First-principles data

At the r²SCAN+rVV10 level, a neutral Te vacancy defect in MgMoTeO6 in P2_12_12 (Te-rich limit) shows a defect formation enthalpy ΔHf of 6.66 eV. At the r²SCAN+rVV10 level, a neutral Zn vacancy defect in Cs7Zn12InSe16 in P1 (Zn-rich limit) shows a defect formation enthalpy ΔHf of -1.09 eV. According to r²SCAN+rVV10, a neutral Se vacancy in Ra3Ge2Si2Se in Pnma (Se-rich) has a defect formation enthalpy ΔHf of 4.74 eV. According to r2SCAN meta-GGA, a neutral O vacancy in Ag5Ga6O12 in P-3m1 (O-rich) has a defect formation enthalpy ΔHf of 0.12 eV. At the r²SCAN+rVV10 level, a neutral Te vacancy defect in As2Te2Se in R-3m (Te-rich limit) shows a defect formation enthalpy ΔHf of 1.30 eV. At the r²SCAN+rVV10 level, a neutral S vacancy in La2ZrS5 in Pnma (S-rich) shows a defect formation enthalpy ΔHf of 3.51 eV. At the r2SCAN meta-GGA level, a neutral N vacancy defect in LaBe3N3 in Pm-3n (N-rich limit) shows a defect formation enthalpy ΔHf of 4.22 eV. According to r2SCAN meta-GGA, a neutral Mn vacancy in MnRu2Ga3 in P4/nmm (Mn-rich) has a defect formation enthalpy ΔHf of 0.13 eV. At the r2SCAN meta-GGA level, a neutral O vacancy in Ca2AlNbO6 in P21/c (O-rich) shows a defect formation enthalpy ΔHf of 6.89 eV. At the r²SCAN+rVV10 level, a neutral O vacancy defect in FeAsO4 in P3_121 (O-rich limit) shows a defect formation enthalpy ΔHf of 2.70 eV. According to r²SCAN+U, a neutral O vacancy defect in NiTa2O6 in P321 (O-rich limit) has a defect formation enthalpy ΔHf of 6.33 eV. At the r2SCAN meta-GGA level, a neutral C vacancy defect in TaW4C5 in Amm2 (C-rich limit) shows a defect formation enthalpy ΔHf of 1.58 eV.